Cu2TaCo3 [Cm] / PBEsol / magnetic moment per atom: 0.4 μ_B/atom
ZrMn6Al3As3 [P-6m2], +1.5% biaxial strain in the (0001) plane / SCAN / magnetic moment per atom: 1.0 μ_B/atom
Ni2Co5Pt3 [P3m1] / PBE / magnetic moment per atom: 1.1 μ_B/atom
MnFe₂Ni₉ [P-3m1, #164], -1.5% biaxial strain parallel to (0001) / r2SCAN / magnetic moment per atom: 1.3 μ_B/atom
FeCo2 [C2/m], +1.5% biaxial strain in the (001) plane / PW91 / magnetic moment per atom: 1.9 μ_B/atom
MnCo2Ge [Fm-3m] / r2SCAN / magnetic moment per atom: 1.3 μ_B/atom; vs experiment: saturation moment per atom = 1.27 μB (low temperature compared to Tc, SQUID magnetometry)
Sr₂TiVO₆ [P4/mmm, #123], [100]–[001] shear strain: +0.75% / r2SCAN / magnetic moment per atom: 0.1 μ_B/atom
FeNiB2 [Amm2], +2% uniaxial strain along [010], other dimensions held / AM05 / magnetic moment per atom: 0.2 μ_B/atom
VMnAs [P4/nmm], +2.25% biaxial strain in the (100) plane / MS2 (remark: doubtful: the cells may differ in a second way, such as a distortion that only some of them made, so their differences needn't come from the stated change) / magnetic moment per atom: 1.0 μ_B/atom
IrCo₂ [P-3m1, #164] / MS2 (remark: not the ground state) / magnetic moment per atom: 1.4 μ_B/atom
CoCu [P-6m2] / PBEsol / magnetic moment per atom: 0.8 μ_B/atom
orthorhombic PVO₄ [Cmcm, #63], uniaxial strain ε = -1.2% along [100] / r2SCAN (remark: not the ground state) / magnetic moment per atom: 0.3 μ_B/atom